According to MACE-MPA-0 (machine-learned potential), ordered Cd₀.₂₅Mg₀.₅Zn₀.₂₅O (Amm2) has a formation energy of -2.02 eV/atom.
At the rev-vdW-DF2 level, iron monoselenide (P4/nmm) (remark: doubtful) shows a formation energy of -0.28 eV/atom. As measured, it has a formation enthalpy of -75.3 kJ/mol (298 K).
At the PBE level, Ca₂Mg₂CdCuS₆ (P31m) shows a formation energy of -1.14 eV/atom.
At the PBEsol level, ordered Hf₀.₅Zr₀.₅SiSe₀.₂₅S₀.₇₅ (I4mm) (remark: doubtful: it includes the strain energy of another functional's geometry) shows a formation energy of -1.32 eV/atom.
At the PET-OMat-S (machine-learned potential) level, Ta2MoCo (Fm-3m) shows a formation energy of -0.13 eV/atom.
According to PBEsol, ordered In₀.₅Al₁.₅O₃ (R3) has a formation energy of -2.73 eV/atom.
At the r²SCAN level, ytterbium bismuth antimonide (YbBiSb) (Amm2) (remark: doubtful: it includes the strain energy of another functional's geometry) shows a formation energy of -0.67 eV/atom.
At the PBE level, wurtzite gallium monophosphide (P6₃mc) shows a formation energy of -0.42 eV/atom. Experiment gives GaP (F-43m) a formation enthalpy of -0.5379 eV/atom (from red phosphorus).